{"compound": "NiMgGe", "space_group": "Pnma, orthorhombic", "method": "OFR2", "calculated band gap [eV]": 0.00}
{"compound": "SrPdF4", "space_group": "I4/mcm", "method": "HSE06", "calculated band gap [eV]": 3.62}
{"compound": "ZnCa5O6", "space_group": "C2/m, monoclinic", "method": "HSE06", "calculated band gap [eV]": 4.88}
{"compound": "Bi4GeTe7", "space_group": "P-3m1, trigonal", "method": "HSE06", "calculated band gap [eV]": 0.96, "lab value": "band gap 0.22 eV (0 K)"}
{"compound": "AlIn3Sb4", "space_group": "P-43m, cubic", "method": "DD-RSH-CAM with spin-orbit coupling", "calculated band gap [eV]": 0.69}
{"compound": "Cs3OBr", "space_group": "P63/mmc", "method": "HSE06", "calculated band gap [eV]": 3.01}
{"compound": "sodium lanthanum titanate", "space_group": "R3, rhombohedral", "method": "G0W0 with spin-orbit coupling", "calculated band gap [eV]": 4.07}
{"compound": "Nd5LiS8", "space_group": "I-4, tetragonal", "method": "HSE06", "remark": "4f levels left out", "calculated band gap [eV]": 2.69}
{"compound": "Sn2NaTe3", "space_group": "Pnma, orthorhombic", "method": "HSE06", "calculated band gap [eV]": 0.00}
{"compound": "CaAl(HAsO4)(AsO4)·2H2O", "space_group": "P2_1, monoclinic", "method": "HSE06", "calculated band gap [eV]": 5.86}
{"compound": "lead(IV) sulfide", "space_group": "P4_2/nmc, tetragonal", "method": "HSE06+D3", "calculated band gap [eV]": 0.57}
{"compound": "MgZnSn2As4", "space_group": "I-4", "method": "r2SCAN+rVV10", "calculated band gap [eV]": 0.63}